First-principles data

Q: What does PBEsol on HSE06 geometries give for N on C's site next to a vacancy of Si in 4H-SiC [P63mc] (4H polytype, charge -1, spin 1, on the hexagonal site of C and the quasi-cubic site of Si, about Cs symmetry, nucleus: C with 3 Si at 1.82 to 1.83 Å, 3.31 Å from the atom with the most spin)?
A: The isotropic ¹³C hyperfine coupling constant is 54.4 MHz, the axial component b of the carbon-13 hyperfine tensor (A∥ = a + 2b) is 18.6 MHz and the Voronoi atomic spin population ρ is 0.439 electrons.